DFT results

When a surface Zn atom (bonded to 4 O; 1.3 Å below the adsorbate-free surface's top heavy atom; one of 2 alike) beside the adsorbed product of the step O-H* + InCp → O-In* + CpH on ZnO(0001) (wurtzite, hydroxylated, 5.6 bridging OH/nm²) (coverage 0.92 per nm²) is calculated with r²SCAN ΔSCF on r²SCAN+rVV10 geometries (remark: its lab check passed, but had no case like this; the slab has an unscreened polarization field; the product may have lower forms), the final-state term of ΔE_B(Zn 2p3/2) relative to the substrate peak is 0.05 eV.